CaLaNi4Si4 (space group No. 65) by r2SCAN -> formation energy per atom -0.71 eV/atom
α-IrSn4 by r2SCAN -> formation energy per atom -0.17 eV/atom